Computed values

Compound  System  Method  Remark  Segregation energy from the sixth atomic layer to the fourth atomic layer (negative if favourable) [eV]
AlN(0001) covered with H  neutral Sb atom on N's site, 3/4-monolayer H on the top-layer atoms, 1.00 nm² in-plane cell  r2SCAN+rVV10  this method missed its lab check; includes a rearrangement of the surface  -0.91